Simulation summary

Formula  Space group  Functional  Remark  Result
Ag3 Au1 Se2  R-3m  MACE-MPA-0 (machine-learned potential)  -  elastic constant C11 45.53 GPa; elastic constant C12 48.26 GPa; elastic constant C13 31.16 GPa; elastic constant C33 32.34 GPa; elastic constant C44 -0.78 GPa
CsNaLiP  R3m  PET-OMAD-S+D3(BJ) (machine-learned potential)  -  elastic constant C11 46.01 GPa; elastic constant C12 6.43 GPa; elastic constant C13 5.47 GPa; elastic constant C33 29.56 GPa; elastic constant C44 -1.38 GPa
Ag1 H6 K1 Rb1 Rh1  P3m1  PET-OMAD-S (machine-learned potential)  -  elastic constant C11 30.38 GPa; elastic constant C12 11.87 GPa; elastic constant C13 1.90 GPa; elastic constant C33 140.8 GPa; elastic constant C44 -1.74 GPa
Cd3 Sn1 Te4  I-42m  PBEsol  doubtful: the cell is unstable against strain in DFT  elastic constant C11 43.19 GPa; elastic constant C12 34.07 GPa; elastic constant C13 33.53 GPa; elastic constant C33 43.91 GPa; elastic constant C44 -7.78 GPa
Ag1 Sn2 Ti6  P-62m  MACE-MPA-0 (machine-learned potential)  -  elastic constant C11 113.5 GPa; elastic constant C12 125.7 GPa; elastic constant C13 88.97 GPa; elastic constant C33 109.8 GPa; elastic constant C44 52.43 GPa
Co1 La1 Zn1  P-6m2  PBEsol  doubtful: the cell is unstable against strain in DFT  elastic constant C11 98.38 GPa; elastic constant C12 119.5 GPa; elastic constant C13 59.23 GPa; elastic constant C33 93.56 GPa; elastic constant C44 24.02 GPa
Al2 Ca1 S4  P-42m  PBEsol  -  elastic constant C11 55.32 GPa; elastic constant C12 50.95 GPa; elastic constant C13 26.48 GPa; elastic constant C33 70.83 GPa; elastic constant C44 -3.99 GPa
C2 Cs1 Cu1  P4/mmm  LDA  -  elastic constant C11 29.65 GPa; elastic constant C12 18.61 GPa; elastic constant C13 0.44 GPa; elastic constant C33 321.8 GPa; elastic constant C44 0.21 GPa
Au1 La1 O1  P4/nmm  SevenNet-0 (machine-learned potential)  -  elastic constant C11 106.2 GPa; elastic constant C12 40.12 GPa; elastic constant C13 61.39 GPa; elastic constant C33 103.3 GPa; elastic constant C44 -7.02 GPa
Al3 Cu1 Pt2  P-3m1  MACE-MPA-0 (machine-learned potential)  -  elastic constant C11 229.0 GPa; elastic constant C12 137.0 GPa; elastic constant C13 106.1 GPa; elastic constant C33 229.9 GPa; elastic constant C44 21.24 GPa
As4 Mg3 P2 Sr3  P-62m  MACE-MPA-0 (machine-learned potential)  doubtful: the cell is unstable against strain in DFT  elastic constant C11 95.27 GPa; elastic constant C12 45.02 GPa; elastic constant C13 28.03 GPa; elastic constant C33 88.66 GPa; elastic constant C44 -1.52 GPa
I1 In2 La1 O4  P4/mmm  HSE06  doubtful: the cell is unstable against strain in DFT  elastic constant C11 187.2 GPa; elastic constant C12 73.76 GPa; elastic constant C13 21.17 GPa; elastic constant C33 78.14 GPa; elastic constant C44 -36.11 GPa
Ag1 O1  P4$_{2}$/mmc  PET-OMAD-S (machine-learned potential)  -  elastic constant C11 131.7 GPa; elastic constant C12 81.53 GPa; elastic constant C13 120.5 GPa; elastic constant C33 221.3 GPa; elastic constant C44 1.33 GPa
As1 B1 Ga3 N3  P3m1  PBEsol  doubtful: the cell is unstable against strain in DFT  elastic constant C11 220.2 GPa; elastic constant C12 119.0 GPa; elastic constant C13 13.45 GPa; elastic constant C33 81.70 GPa; elastic constant C44 -19.28 GPa
Ba1 S4 W1  I4$_{1}$/a  PET-OMat-S (machine-learned potential)  -  elastic constant C11 42.46 GPa; elastic constant C12 22.21 GPa; elastic constant C13 20.74 GPa; elastic constant C33 36.48 GPa; elastic constant C44 9.64 GPa
Au2 Mg1 Sc1 Y1  I-4m2  SevenNet-0 (machine-learned potential)  -  elastic constant C11 54.72 GPa; elastic constant C12 72.95 GPa; elastic constant C13 61.04 GPa; elastic constant C33 101.0 GPa; elastic constant C44 -2.07 GPa
Au1 P1 Y1  P-6m2  SevenNet-0 (machine-learned potential)  -  elastic constant C11 154.2 GPa; elastic constant C12 163.2 GPa; elastic constant C13 84.60 GPa; elastic constant C33 140.8 GPa; elastic constant C44 19.06 GPa
Mg2 Pt3 Sc1  P4/mmm  MACE-MPA-0 (machine-learned potential)  -  elastic constant C11 122.9 GPa; elastic constant C12 124.4 GPa; elastic constant C13 102.5 GPa; elastic constant C33 178.0 GPa; elastic constant C44 61.27 GPa
BaCu2Te2  P-3m1  PBEsol  doubtful: the cell is unstable against strain in DFT  elastic constant C11 95.24 GPa; elastic constant C12 36.17 GPa; elastic constant C13 33.32 GPa; elastic constant C33 92.53 GPa; elastic constant C44 -29.11 GPa
Pb1 S4 Zn3  P-43m  MACE-MPA-0+D3(BJ) (machine-learned potential)  doubtful: the cell is unstable against strain in DFT  elastic constant C11 71.95 GPa; elastic constant C12 49.83 GPa; elastic constant C44 -20.57 GPa
In1 Nb1 Zr1  I4mm  PBEsol  doubtful: the cell is unstable against strain in DFT  elastic constant C11 113.2 GPa; elastic constant C12 182.4 GPa; elastic constant C13 101.5 GPa; elastic constant C33 137.2 GPa; elastic constant C44 55.83 GPa
K1 Li1 O4 Se1  F-43m  PBEsol  -  elastic constant C11 30.44 GPa; elastic constant C12 37.25 GPa; elastic constant C44 -75.44 GPa
Nb1 Sc1 Sn1  P4/nmm  MACE-MPA-0 (machine-learned potential)  doubtful: the cell is unstable against strain in DFT  elastic constant C11 113.0 GPa; elastic constant C12 117.0 GPa; elastic constant C13 38.75 GPa; elastic constant C33 126.3 GPa; elastic constant C44 34.77 GPa
C7 Mo3 Si4  R3m  SevenNet-0 (machine-learned potential)  -  elastic constant C11 261.6 GPa; elastic constant C12 146.2 GPa; elastic constant C13 171.9 GPa; elastic constant C33 380.5 GPa; elastic constant C44 -23.47 GPa